Computed values

r2SCAN+rVV10 run on wurtzite GaN alloyed with Ca and Nb at 8.33% and 4.17% of the cation sites, respectively, 0 GPa, Ga42Ca4Nb2N48 quasirandom supercell, single configuration finished: mean Bader charge on Ga atoms = 1.65 e, mean Bader charge on Ca atoms = 1.45 e, mean Bader charge on Nb atoms = 2.35 e, mean Bader charge on N atoms = -1.67 e
r2SCAN+rVV10 run on planar-constrained hexagonal h-GaN with 4.17% of the cations replaced by Be and 4.17% by Ti, 0 GPa, Ga44Be2Ti2N48 quasirandom supercell, single configuration finished: mean Bader charge on Ga atoms = 1.70 e, mean Bader charge on Be atoms = 1.74 e, mean Bader charge on Ti atoms = 2.06 e, mean Bader charge on N atoms = -1.72 e